r2SCAN+rVV10 run on Si(100)-(2×1) with two F atoms per dimer, one at each end, C atom (in C5H13AlO; bonded to H, O and 2 C) of reacted AlMe2(OiPr) (turned into C5H13AlFO (with F from the slab, on Si)), θ = 0.85 nm⁻² (remark: other products may be lower) finished: d(C–H) = 1.09 Å, d(C–O) = 1.49 Å, C-C bond distance = 1.51 Å, z − z(top heavy atom of the adsorbate-free surface) = 1.5 Å
optB88-vdW//rev-vdW-DF2 run on the reaction CH2CHCHCH2O* → CH2CHCHCH2* + O* on Rh(211) (remark: not checked against measurements) finished: surface reaction energy ΔE, each adsorbate in its own cell = -0.77 eV
DFT-r2SCAN run on wurtzite Al₀.₆₇Sc₀.₃₃N containing 8.33 at.% lanthanum relative to total cations, film orientation (0001), biaxial strain +1%, one Al₂₈Sc₁₆La₄N₄₈ SQS, switching path: uniform, via layered hexagonal (remark: the same calculation in r2SCAN+rVV10 missed its lab check; real films switch at far lower fields) finished: intrinsic coercive field from the maximum slope of the switching path, forward = 23.1 MV/cm, Ec,int from the path's maximum slope, backward direction = 23.7 MV/cm
DFT-HSE06 run on a-Al₂O₃ on a-InGaZn₄O₇, O atom (bonded to 3 Al at 1.77 to 1.85 Å; 1.6 Å into the amorphous Al2O3 from the interface) in a stack (remark: one small model of the interface) finished: IAO partial charge on O in the ground state = -0.91 e
DLPNO-CCSD(T)/CBS//B3LYP-D4 plus ωB97M-V/SMD solvation run on Ge–Si bond cleavage in GeH₂(OH)-SiH₃ (a cluster model of SiGe) by OH⁻ in aqueous solution, explicit solvation by 3 further H2O, 1 mol dm⁻³ etchant, by an associative mechanism (remark: this method missed its lab check) finished: free energy of the pre-reaction complex with respect to the isolated reactants at 25 °C = 14.4 kJ mol⁻¹, ΔG at 25 °C from the separated reactants to the first transition state (Ge–O bond formation with hydrogen transfer) = 49.7 kJ mol⁻¹, ΔG for forming the first intermediate, an adduct, from the separate reactants at 25 °C = 41.6 kJ mol⁻¹, ΔG‡(TS2) with respect to the separated reactants for Ge–Si bond scission at 25 °C = 96.3 kJ mol⁻¹, Gibbs free energy of the second intermediate (bond cleaved, new group on the central atom) relative to the separated reactants at 25 °C = 78.7 kJ mol⁻¹, Gibbs free energy of TS3 (H transfer) relative to the separated reactants at 25 °C = 89.0 kJ mol⁻¹
r2SCAN+rVV10 run on polar orthorhombic (Pca21) HfO₂ with Ba on 3.12% of the cation sites and compensating vacancies on 1.56% of the O sites, cell and ions relaxed to zero stress, single Hf₃₁BaO₆₃ SQS cell finished: Q_Bader(Ba), mean = 1.53 e, Q_Bader(Hf), mean = 2.73 e, Q_Bader(O), mean = -1.37 e
r2SCAN+rVV10//rev-vdW-DF2 run on reaction Al(iPr-amd)(C2H5)2* → Al(iPr-amd)(C2H5)* + C2H5* on Al/Ni-terminated NiAl(110), iPr-amd: N,N'-diisopropylacetamidinate (remark: this method puts whole depositions too far uphill) finished: surface reaction energy ΔE, each adsorbate in its own cell = -0.46 eV
r2SCAN+rVV10 run on bare Cu(111), tetrakis(dimethylamido)hafnium adsorbed on a full inhibitor layer of diethyl sulfide (bound by Et2S → C4H9S* + ½ H2; 2.7 per nm²), 1.48 nm² cell finished: d(Hf_mol···H_inh), shortest = 3.20 Å, height of the precursor Hf atom above the topmost heavy atom of the undisturbed layer = 3.5 Å, Bader charge of the adsorbate = 0.02 e
HSE06 on r2SCAN geometries run on a-InGaZnO (In:Ga:Zn = 1:2:1), O atom (bonded to 2 In, 1 Ga and 1 Zn; 3.71 Å from the defect) at an O vacancy holding one H (charge -1; as H on metal; the missing O was bonded to 1 In and 2 Ga; nearest metals Ga at 1.9 Å, In at 2.5 Å, Ga at 2.7 Å, In at 3.0 Å and In at 3.6 Å) (remark: such values missed their lab check; a learned potential made the glass; metals trap two of the electrons, and in HSE06 such forms are almost never as stable as charge +1; includes a lasting rearrangement of the glass) finished: electric quadrupole coupling constant C_Q of the O-17 nucleus = 2.77 MHz
HSE06-D3//r2SCAN+rVV10 run on AlCl₃ on free-standing monolayer MoS₂ with 1/16 of the top-layer S atoms removed, associative (non-dissociative) adsorption at 0.72 nm⁻² (remark: not checked against measurements) finished: binding energy relative to ½ Al₂Cl₆ (negative = more stable than ½ Al₂Cl₆) = -0.47 eV
DD-r2SCAN run on wurtzite GaN [P6₃mc], gallium–nitrogen divacancy, spin state with total moment 2 μB for defect charge +2 and 1 μB for defect charge +1 (remark: such values missed their lab check) finished: vertical transition energy for radiative electron capture, initial charge state +2 = 1.96 eV, E_opt (vertical), electron photoionization to the conduction band from charge +1 = 3.17 eV, vertical optical emission energy, defect to valence band, charge +1 before capture = 0.53 eV, vertical photoionization energy for hole emission from charge state +2 = 1.73 eV
r2SCAN ΔSCF run on monoclinic-phase HfO₂(001) capacitor with TaC(001) electrodes, O atom (bonded to 3 Hf at 2.04 to 2.14 Å; 4.7 Å into the monoclinic HfO2(001) from the electrode's outer plane) in a stack (remark: atoms' shifts narrowly missed their lab check; one small model of the interface; the oxide's binding energies are probably too high) finished: O 1s BE (vs. EF, calibrated to one measured line) = 531.54 eV
scalar-relativistic MP2 run on free pair of neutral fluorine and magnesium atoms, lowest electronic state found, relative to the separated-atom limit (remark: not checked against measurements; the basis may hold a barely bound electron too tightly) finished: interaction energy at a separation of 0.125 Å = 5766.5 eV
DFT-r2SCAN run on titanium substituting for copper at the Σ5 (310)[001] symmetric tilt grain boundary in θ-CuAl₂, solute replacing Cu at 1.2 Å from the GB plane, coverage of 1 atom per 0.91 nm² (remark: not checked against measurements; the solute has traded sites with a host atom; the solute relaxes over 1 Å off that site) finished: E_seg relative to a substitutional site in bulk CuAl₂ (negative if bound) = -0.70 eV
DD-PBE0 on HSE06 geometries run on zincblende GaAs [F-43m], oxygen replacing arsenic neighboring a gallium-site vacancy, q = -1, S = 1/2, approximate Cs symmetry finished: sum of As atomic spin populations = 0.83 electrons, sum of Ga atomic spin populations = 0.17 electrons, sum of O atomic spin populations = 0.00 electrons
harmonic transition-state theory on rev-vdW-DF2 run on the reaction Co(CO)(NO)* → Co(CO)* + NO* on Co/Si-terminated CoSi2(110) (remark: this method missed its lab check on barriers) finished: base-10 logarithm of the forward reaction rate constant in s⁻¹ at 200 °C = 11.5, base-10 logarithm of the forward reaction rate constant in s⁻¹ at 300 °C = 11.7, base-10 logarithm of the forward reaction rate constant in s⁻¹ at 400 °C = 11.8, base-10 logarithm of the per-site reverse rate constant in s⁻¹ at 300 °C and unit coverages = 2.5
TASK run on an O vacancy near the interface of GeO2 on Ge(001), 0.1 Å into the amorphous GeO2 from interface 2, at a site bonded to 2 Ge (remark: one site in one model; shallow levels aren't counted) finished: thermodynamically stable charge state across the entire band gap of Ge = 0.00 e
ωB97M-V//ωB97X-D3(BJ) run on gaseous InMe2(OMe), name: methoxodimethylindium finished: O(2p) character of the hole left by vertical ionisation = 76 %, H(1s) character of the hole left by vertical ionisation = 14 %, C(2p) character of the hole left by vertical ionisation = 5 %, RMS radius of the orbital vacated by vertical ionization = 1.3 Å
LAK on r2SCAN geometries run on a-InGaZnO (In:Ga:Zn = 1:3:2), Ga atom (bonded to 5 O; 3.18 Å from the defect) at an O vacancy holding one H (charge -1; as H on metal; the missing O was bonded to 3 Ga; nearest metals Ga at 1.4 Å, In at 2.1 Å, Zn at 2.4 Å, Ga at 3.3 Å and Ga at 3.4 Å) (remark: such values missed their lab check; a learned potential made the glass; metals trap two of the electrons, and in HSE06 such forms are almost never as stable as charge +1) finished: ⁷¹Ga quadrupole coupling C_Q (eQV_zz/h) = 20.7 MHz
rev-vdW-DF2//r2SCAN+rVV10 run on LaF₃(0001), reaction La* + CH3CN(g) → La(CH3CN)* at a top La atom (originally bonded to 9 F), 1.33 nm² slab cell (remark: not checked against measurements) finished: reaction energy of the ligand's uptake = -0.57 eV
rev-vdW-DF2 with HSE06 band edges run on alpha-Si₃N₄ [P31c], palladium in an interstitial position, chemical potentials referenced to the elemental phases (remark: a lower state may be missing; not checked against measurements) finished: E_form (EF at midgap) = 2.49 eV, favored charge state for the Fermi level at the gap center = 0.00 e
HSE06 ΔSCF run on a-HfO₂ on a-Al₂O₃, Hf atom (bonded to 5 O at 1.98 to 2.25 Å; 2.3 Å from the defect's centre; 2.0 Å into the amorphous HfO2 from the interface) at an O vacancy (charge +2; 3.1 Å into the amorphous HfO2 from the interface) in a stack (remark: atoms' shifts narrowly missed their lab check; one small model of the interface; the frozen core made Hf's shifts 21% too large in test molecules) finished: Hf 4f XPS peak shift toward higher binding energy from the average position inside the amorphous HfO₂ before the defect is introduced = 1.25 eV
DFT-r2SCAN run on F_O defect in melt-quenched amorphous InGaZnO₄ (quench rate: 270 K/ps), EF at CBM, vs. ½F₂ and ½O₂, original O-site coordination: 1 Ga (1.80 Å) + 2 In (2.16, 2.17 Å) (remark: a learned potential made the glass; not checked against measurements; one site in one model) finished: formation energy in charge state +1 = -0.70 eV
scalar-relativistic r2SCAN run on free pair of neutral sulfur and rhenium atoms, lowest electronic state found, relative to the separated-atom limit (remark: not checked against measurements) finished: interaction energy at a separation of 0.6 Å = 908.7 eV, interaction energy at a separation of 0.7 Å = 536.2 eV, interaction energy at a separation of 0.8 Å = 327.4 eV, interaction energy at a separation of 0.9 Å = 201.2 eV